First-principles data

Mn on Si's site in zinc-blende SiGe (space group F-43m) (an ordered alloy, net spin 3 μB at charge 0 and 4 μB at charge -1) was studied in r2SCAN meta-GGA (remark: may be a broken-symmetry spin state; such energies were too low in their lab check), where its classical (Franck-Condon) emission energy for radiative electron capture at charge 0 equals 0.38 eV, its vertical optical ionization energy, electron to the conduction band, initial charge state -1 equals 0.48 eV, its vertical luminescence energy for valence-band hole capture, initial defect charge -1 equals 0.29 eV and its optical ionization energy (vertical) for hole detrapping from charge 0 equals 0.39 eV.
Ir_i in β-Si3N4 (space group No. 176) (net spin 1 μB at charge -2 and 0 μB at charge -3, in a metastable form at charge -2) was studied in HISS (remark: one charge is never the lowest (negative U); such values missed their lab check), where its classical (Franck-Condon) emission energy for radiative electron capture at charge -2 equals 0.73 eV, its vertical optical ionization energy, electron to the conduction band, initial charge state -3 equals 3.25 eV, its vertical luminescence energy for valence-band hole capture, initial defect charge -3 equals 3.38 eV and its optical ionization energy (vertical) for hole detrapping from charge -2 equals 5.90 eV.
Within HSE06 hybrid DFT, interstitial Rh in monoclinic HfO2 (space group P21/c) (net spin 0 μB at charge +1 and 1 μB at charge 0) (remark: one charge is never the lowest (negative U); a lower electronic state was found; the host also self-traps holes; such energies were too low in their lab check) is found to have a vertical luminescence energy for valence-band hole capture, initial defect charge 0 of 2.80 eV.
Within HISS, Ge_N in GaN (net spin 2 μB at charge +3 and 3 μB at charge +2) (remark: one charge is never the lowest (negative U); the same atoms are lower as another defect; the spin is unsure; a lower electronic state was found; such values missed their lab check) is found to have a classical (Franck-Condon) emission energy for radiative electron capture at charge +3 of 0.80 eV and an optical ionization energy (vertical) for hole detrapping from charge +3 of 3.26 eV.
S_O in m-ZrO2 (on the O site with 3 Zr neighbours at a mean 2.09 Å, net spin 0 μB at charge +6 and 1 μB at charge +5, in a metastable form at charge +6) was studied in r2SCAN meta-GGA (remark: it has rearranged away from the named sites; one charge is never the lowest (negative U); an unsure charge correction; such energies were too low in their lab check), where its classical (Franck-Condon) emission energy for radiative electron capture at charge +6 equals 0.75 eV.
Within DD-r2SCAN, C_i in corundum (Al2O3) (net spin 0 μB at charge 0 and 1 μB at charge -1) (remark: a lower electronic state was found; such values missed their lab check) is found to have a classical (Franck-Condon) emission energy for radiative electron capture at charge 0 of 2.45 eV, a vertical optical ionization energy, electron to the conduction band, initial charge state -1 of 6.09 eV, a vertical luminescence energy for valence-band hole capture, initial defect charge -1 of 4.06 eV and an optical ionization energy (vertical) for hole detrapping from charge 0 of 7.70 eV.
Nb_Si in Si (net spin 1 μB at charge 0 and 2 μB at charge -1) was studied in DD-r2SCAN (remark: such values missed their lab check), where its classical (Franck-Condon) emission energy for radiative electron capture at charge 0 equals 0.53 eV, its vertical optical ionization energy, electron to the conduction band, initial charge state -1 equals 0.60 eV, its vertical luminescence energy for valence-band hole capture, initial defect charge -1 equals 0.55 eV and its optical ionization energy (vertical) for hole detrapping from charge 0 equals 0.61 eV.
Within HISS, the V_O–V_Si center in low quartz (SiO2) (net spin 1 μB at charge -1 and 0 μB at charge -2) (remark: it has rearranged away from the named sites; such values missed their lab check) is found to have a classical (Franck-Condon) emission energy for radiative electron capture at charge -1 of 2.70 eV, a vertical optical ionization energy, electron to the conduction band, initial charge state -2 of 5.60 eV, a vertical luminescence energy for valence-band hole capture, initial defect charge -2 of 3.37 eV and an optical ionization energy (vertical) for hole detrapping from charge -1 of 6.27 eV.